Computed values

Compound	Symmetry	System	Functional	Density of states within about 0.4 eV of the Fermi level [states/eV per atom]
Sc4Ge2O	I4/mmm	substitutional Al on the Ge site, 1 in 10	DFT (r2SCAN)	0.745
Ti5Rh3	P6_3/mcm	-	DFT (PBEsol)	1.165
Ru5Pt	P-62m	-	WC	0.938
ZrTi2N4	Cmcm	Sb substituting for Ti, 25% Sb	MS0	0.120